Simulation summary

amorphous SiO2 with a monoclinic HfO2(001) overlayer, O vacancy (charge +1; spin moment 1 μB; 5.9 Å into the monoclinic HfO2 from the interface; nearest its centre are Hf at 2.1 Å, Hf at 2.2 Å and Hf at 2.2 Å) in a stack | PBEsol on HSE06 geometries (remark: atoms' shifts narrowly missed their lab check; one small model of the interface) | average initial-state O 1s BE shift due to the defect for 2 atoms 2.7 Å from its center: 0.28 eV | average initial-state O 1s BE shift due to the defect for 3 atoms 2.9 Å from its center: 0.22 eV | defect-induced initial-state O 1s CLS of a single atom at 3.0 Å from the centre of the defect: 0.19 eV | defect-induced initial-state O 1s CLS of a single atom at 3.4 Å from the centre of the defect: 0.18 eV | defect-induced initial-state O 1s CLS of a single atom at 3.6 Å from the centre of the defect: 0.20 eV | defect-induced chemical shift of the hafnium 4f binding energy (initial state, one atom, lower-valued of 2 environments at 3.6 Å from the defect centre): 0.15 eV
ordered Ga0.875Al0.125As (space group F-43m, #216), Pb_Al center, ordered alloy | DFT-HSE06 (remark: spin-orbit coupling matters here, and is left out; this method missed its lab check) | (1+/0) CTL above the VBM: 1.44 eV | (1+/0) CTL below the CBM: 0.04 eV
gaseous SiH2ISCH3 | ωB97X-D3(BJ) | μ: 1.47 D
lone Ti ad-atom on W(100) | r²SCAN+rVV10 (remark: the slab's magnetism may be an artefact) | minimum adatom–W distance at the TS of the lowest-barrier hop: 2.34 angstrom | adatom z coordinate at the saddle point of the easiest hop, with the clean surface's topmost atom at z = 0: 1.20 angstrom | q_Bader at the saddle point of the easiest hop: 0.82 e | absolute Hirshfeld spin moment of the adatom at the saddle point of the easiest hop: 0.33 μ_B
(101) surface of α-cristobalite SiO2 with 4.9 Q³ silanols/nm², band of the Si-O stretch of OH bonded to Si (mixed with the motion of the slab's own bonds; bend of OH bonded to Si; 6 modes per cell) at the reacting site after the step O-SiMe3* + WF6 → O-WF5* + SiMe3F (earlier: SiMe3(NMe2) binds at O-H and loses NMe2 as HNMe2), simulation cell of 1.6 nm² | DFT-PBEsol (remark: such values missed their lab check in r2SCAN+rVV10; the product may have lower forms) | mean harmonic wavenumber weighted by IR intensity: 957 cm⁻¹
bilayer of BiTeI (Te-Bi-I from the bottom) on BiTeI (I-Bi-Te from the bottom) in AcB BaC stacking, stacking notation starts at the bottom, capitals mark anions | HSE06-D3(BJ) on r²SCAN+rVV10 geometries (remark: not checked against measurements; sensitive to the layer spacing, which this method didn't relax) | total energy minus that of the AcB CbA stacking: 166.83 meV per unit cell
amorphous In-Ga oxide (In:Ga = 2:1), In atom (bonded to 5 O at 2.00 to 2.18 Å) (the higher in coupling of 2 such), defect-free, quenched sample 8 | DFT-r2SCAN (remark: such values missed their lab check, which had only other elements; a learned potential made the glass) | ¹¹⁵In quadrupole coupling C_Q (eQV_zz/h): 146 MHz | quadrupolar asymmetry: 0.84
amorphous In-Ga-Zn-O (In:Ga:Zn = 2:3:1), In atom (bonded to 6 O; 3.63 Å from the defect) at an O vacancy (charge +2; the missing O was bonded to 2 In and 1 Ga; nearest metals In at 2.1 Å, In at 2.4 Å, Ga at 2.8 Å, Ga at 3.1 Å and Zn at 3.3 Å) | DFT-r2SCAN (remark: not checked against measurements; a learned potential made the glass; includes a lasting rearrangement of the glass; without the cell's charged background, about 0.2 eV higher per unit of positive charge; with the core hole its sign may differ) | initial-state In 1s core-level shift (CLS) from the mean In binding energy in the defect-free film: 0.32 eV | defect-induced initial-state shift in the In 1s binding energy of the same atom: -0.15 eV
free-standing HfO2 slab (parent phase: polar orthorhombic Pca21, orientation: (100), cation layers: 4), polar along c, each face carrying 2 H2O per 25 Å² surface cell | r²SCAN+rVV10 (remark: not checked against measurements; sensitive to the arrangement of H) | Δ(E_vac − E_VBM) relative to the bare film (bulk VBM, mean of the two faces): -1.70 eV
alpha-Al2O3 (space group R-3c), C on Al's site next to Mg on Al's site, charge -1, spin 1/2, about C1 symmetry, nucleus: Al with 6 O at 1.83 to 2.08 Å, 3.14 Å from the atom with the most spin | DD-PBE0 on HSE06 geometries (remark: the isotropic part lacks core polarization) | isotropic component of the aluminum-27 hyperfine interaction: 13.3 MHz | ²⁷Al anisotropic hyperfine constant b (A∥ = a + 2b): 1.41 MHz
a-Ta2O5 surface with OH coverage of 4.7 nm⁻², etch step *Ta + *OH + HF(g) + NH3(g) → *Ta-F + H2O(g) + NH3(g) (HF turning OH into H2O, with NH3 as the proton's relay), at a site with one Ta that starts bonded to O at 1.88, O at 1.89, O at 1.90, O at 1.91 and O at 2.05 Å, 1.27 nm² cell | r²SCAN+rVV10 (remark: one patch of a glass that a learned potential made; the saddle covers only a later part of the step; the surface is metastable, as it has a lower form) | zero-point correction to the activation barrier (from the start of the path): -0.09 eV | ΔZPE (separated reactants → TS): 0.19 eV
amorphous oxide of Ga and Zn in the atomic ratio 1:5, Zn atom (bonded to 4 O at 1.90 to 2.06 Å), defect-free, melt-quenched sample 3 | DFT-r2SCAN (remark: such values missed their lab check; a learned potential made the glass) | C_Q(⁶⁷Zn): -18.6 MHz | quadrupolar asymmetry: 0.80
amorphous In-Ga-Zn-O (In:Ga:Zn = 1:1:2), O atom (bonded to 1 Ga and 2 Zn; 3.37 Å from the defect) at interstitial H (charge -1; as H on metal; nearest metals Zn at 1.6 Å, Zn at 1.9 Å, Ga at 2.5 Å, Zn at 2.6 Å and Ga at 3.0 Å) | HSE06 on r²SCAN geometries (remark: such values missed their lab check; a learned potential made the glass; usually not the lowest form at this charge) | ¹⁷O quadrupole coupling C_Q (eQV_zz/h): 5.39 MHz
stibnite antimony(III) sulfide (space group Pnma, #62), Zn_i center, atoms exchanged with reservoirs of the pure elements | rev-vdW-DF2 with HSE06 band edges (remark: a lower state may be missing; not checked against measurements) | defect formation energy with EF halfway between the VBM and CBM: -0.41 eV | q minimizing the formation energy E_f(q) at EF = Eg/2 above the VBM: 2 e
wurtzite Al0.67Sc0.33N(0001) thin-film capacitor with its top and bottom W(110) electrodes shorted together, 8 cation planes thick, ordered alloy with zigzag chains of the rarer cation, bcc W strained to fit the film, abrupt single-domain model, with 2/3 N added for each outermost cation at its top interface, polarized toward the top interface, at the interface that the polarization points toward | r²SCAN+rVV10 (remark: not checked against measurements) | areal density of N(film)–W(electrode) contacts: 21.7 per nm² | shortest N(film)–W(electrode) distance: 2.03 angstrom | ⟨d⟩ of N(film)–W(electrode) contacts: 2.08 angstrom | areal density of Sc(film)–W(electrode) contacts: 12.1 per nm² | shortest Sc(film)–W(electrode) distance: 3.16 angstrom | ⟨d⟩ of Sc(film)–W(electrode) contacts: 3.42 angstrom
monoclinic zirconium oxide (space group P21/c, #14), (F_O–Hf_Zr) defect complex, charge 0, spin 1/2, on the O site with 3 Zr at a mean 2.09 Å, about C1 symmetry, nucleus: Zr with 7 O at 2.09 to 2.28 Å, 3.37 Å from the atom with the most spin | DD-PBE0 on HSE06 geometries | ∫(ρ↑ − ρ↓) dV over the atom's Voronoi cell: 0.118 electrons
interstitial In near the interface of amorphous Al2O3 on amorphous InGaZn4O7, 0.7 Å into the amorphous InGaZn4O7 from interface 2, bonded to 5 O at charge +3, bonded to 5 O at charge +1 | DFT-r2SCAN (remark: one site in one model; includes a wider rearrangement of the stack; the defect moves or rebonds away from this site; not converged with the cell's size; the same calculation in HSE06 missed its lab check) | effective correlation energy U (negative for negative-U behavior), charge state +2: -4.56 eV
isolated Zn adatom at the B-type step (triangular microfacet) on Ag(111) | transition-state theory on RPBE with r²SCAN+rVV10's prefactor (remark: the same calculation in r2SCAN+rVV10 missed its lab check on barriers; only a scale, as the barrier is under 3 kT) | k_terrace per path for hopping (T = 25 °C): 2.4e+11 s⁻¹ | k_terrace per path for hopping (T = 100 °C): 3.5e+11 s⁻¹ | k_terrace per path for hopping (T = 250 °C): 5.5e+11 s⁻¹ | k_terrace per path for hopping (T = 400 °C): 7e+11 s⁻¹
outward diffusion of B at the Si-terminated PtSi(011) surface, axes b < a < c, 1.3 B atoms/nm², from its most stable site up to 2.37 Å deep to that on the surface | BEEF-vdW on rescaled rev-vdW-DF2 geometries (remark: not checked against measurements; a host atom moved far off its site; a lower route may have been missed; the saddle leads to a state with a displaced host atom) | overall barrier height excluding zero-point energy: 0.75 eV
antimony tritelluride, recoil event initiated on the antimony sublattice, tetradymite, 140-atom cell, T = 0 K, lattice relaxed with r2SCAN+rVV10, knock-on atom with 6 Te neighbours, direction about 3° from pointing straight away from one of them, 3° from pointing straight at a bonded neighbour, 127° to the c axis, 0.2 Å miss distance from the Te atom 3.2 Å ahead, one MD trajectory, recoil energy 22.6 eV | DFT-r2SCAN (remark: not checked against measurements) | trajectory maximum of E_pot − E_pot(perfect crystal): 12.92 eV
germanium vacancy (V_Ge) in the vicinity of the Ge(001)-GeO2 interface, site with 4 bonded Ge neighbours, 7.9 Å into Ge from interface 1 | DFT-HSE06 (remark: one site in one model; one charge is only metastable; a nearby site is lower; a lower state of another sort isn't counted; not converged with the cell's size; this method missed its lab check) | thermodynamic charge-state transition energy (-3/-4) from the top of the germanium valence band: 0.94 eV | E_CBM(Ge) − ε(-3/-4): -0.28 eV | (-3/-4) charge transition level above the VBM of amorphous GeO2: 4.46 eV | (-3/-4) charge transition level below the CBM of amorphous GeO2: 0.72 eV
vdW heterobilayer (top layer MgCl2, bottom layer PtS2, 0° twist, AbC AbC stacking), bottom-up stacking notation, uppercase anions, strained into a commensurate 1×1 cell | rev-vdW-DF2 with spin-orbit coupling (remark: not checked against measurements) | VBM relative to the vacuum level above (at 0.33 of the way from Γ to K): -6.235 eV | VBM weight on layer 1 from the bottom: 96 % | VBM weight on layer 2 from the bottom: 4 % | energy of the conduction band bottom at 0.46 of the Γ-to-M distance, measured from the vacuum level above: -4.590 eV | layer 1 character of the conduction-band minimum (bottom layer = 1): 99 % | layer 2 character of the conduction-band minimum (bottom layer = 1): 1 %
a-Al3O3N, reaction Al-N + H2 → Al-H + H-N of one molecule with one Al-N bond, single typical site, bond length 1.85 Å, target Al coordination: 2 O and 2 N, leaving N coordination: 4 Al, angles to the bond at N: 85°, 107°, 125° | PBE0-D3(BJ) on r²SCAN+rVV10 geometries (remark: a learned potential made the glass) | calculated supercell bandgap at the Γ point prior to insertion of the molecule: 5.35 eV | calculated zone-center band gap of the supercell with the intact molecule next to the reaction site: 5.53 eV
bulk AlSb (F-43m) in which 1.56% of the aluminum sites are occupied by cadmium (impurity density 2.7×10²⁰ cm⁻³), non-SOC calculation, ordered array of charge-neutral dopants, undoped r2SCAN+rVV10 cell parameters | LAK on r²SCAN geometries (remark: not checked against measurements) | number of free holes per dopant atom: 1
m-HfO2 (111) slab in vacuum (P21/c, 6 cation layers), bare slab, 2 Gd_Hf + 1 V_O per 49 Å² cell, Gd in the topmost cation layer | one-shot HSE06 on r²SCAN+rVV10 orbitals and geometries (remark: not checked against measurements) | solution energy relative to bixbyite Gd2O3 and monoclinic HfO2: -0.378 eV per Gd
the reaction WCl6* → WCl5* + Cl* on Si-terminated tetragonal WSi2(112) precovered with 18.5 W per nm², 1.24 nm² cell | rev-vdW-DF2 (remark: this method missed its lab check on clean surfaces' barriers; the layer is metastable; only an estimate, as no saddle converged; the clean surface's value is doubtful; it binds differently on the clean surface) | difference in gas-referenced transition-state energy between the covered and clean surfaces (covered − clean): -3.26 eV
amorphous oxide of In and Zn in the atomic ratio 1:3, O atom (bonded to 1 In and 3 Zn; 2.75 Å from the defect) at interstitial H (charge +1; as a hydroxyl; nearest metals Zn at 2.4 Å, In at 2.5 Å, Zn at 2.5 Å, In at 2.6 Å and Zn at 3.0 Å) | HSE06 on r²SCAN geometries (remark: such values missed their lab check; a learned potential made the glass) | ¹⁷O quadrupole coupling C_Q (eQV_zz/h): -2.84 MHz
bare Cu(100), N atom (in C6H16NSi; bonded to 2 C and Si) of reacted SiH3(NiPr2) (split into C6H16NSi (on Cu) and H (on Cu)), coverage 0.99 per nm² | r²SCAN on r²SCAN+rVV10 geometries (remark: other products may be lower) | ground-state partial charge on N from Bader analysis: -1.54 e | Q_Bader of N (final state, incl. core-hole charge): -1.33 e | extra electrons in the adsorbate's Bader volumes with the core hole relative to the ground state (overestimate of charge transfer): 0.59
5-ML MoS2 with AbA/BcB/AbA/CaC/AbA interlayer registry, stacking notation starts at the bottom, capitals mark anions | optB86b-vdW (remark: not checked against measurements; this method probably binds layers somewhat too strongly) | Eb per interface: 25.23 meV/Å²
amorphous In-Ga-Zn oxide (In:Ga:Zn = 2:1:2), In atom (bonded to 5 O; 3.66 Å from the defect) at interstitial H (charge +1; as a hydroxyl; nearest metals Ga at 2.4 Å, Zn at 2.4 Å, Ga at 2.9 Å, Zn at 3.0 Å and In at 3.3 Å) | DFT-r2SCAN (remark: not checked against measurements; a learned potential made the glass; without the cell's charged background, about 0.2 eV higher per unit of positive charge; with the core hole its sign may differ) | initial-state In 1s core-level shift (CLS) from the mean In binding energy in the defect-free film: 0.38 eV | defect-induced initial-state shift in the In 1s binding energy of the same atom: 0.07 eV
amorphous oxide of Ga and Zn in the atomic ratio 1:1, O atom (bonded to 1 Ga and 2 Zn; 3.80 Å from the defect) at interstitial H (charge +1; as a hydroxyl; nearest metals Zn at 2.4 Å, Zn at 2.4 Å, Zn at 2.6 Å, Ga at 2.7 Å and Zn at 2.7 Å) | DFT-r2SCAN (remark: such values missed their lab check; a learned potential made the glass; includes a lasting rearrangement of the glass) | ¹⁷O quadrupole coupling C_Q (eQV_zz/h): 4.74 MHz | quadrupolar asymmetry: 0.38
niobium disilicide (space group P6222, #180), freestanding (0001) thin film (t = 2.2 nm), 10-atomic-layer-thick film | DFT-r2SCAN | electronic density of states at the Fermi energy, N(EF): 0.515 states/(eV atom)